First-principles data

Crystal	Symmetry	System	lab value	Functional	Result
WSiP3	P-3m1	temperature: 300	-	r2SCAN+rVV10	4-phonon to total scattering rate ratio for heat-carrying modes (phonon BTE, r2SCAN, 300 K) 6.0 %; phonon MFP at 50% of cumulative κ<sub>L</sub> at 300 K from the Boltzmann transport equation with r2SCAN 178.8 nm
K<sub>3</sub>Sr<sub>2</sub>P	R-3m	(0001) face	-	r²SCAN	surface energy γ 0.12 J/m²
WSi2	P2/m	-	WSi2 (I4/mmm): bulk modulus = 222 GPa	r²SCAN	bulk elastic modulus 235 GPa
KIn<sub>2</sub>Sb<sub>2</sub>	R-3m	-	-	r2SCAN+rVV10	mass density 4.84 g cm⁻³; energy relative to competing phases 52 meV/atom; cohesive energy 2.69 eV per atom; total density of states (TDOS) at E<sub>F</sub> 0.28 per eV per atom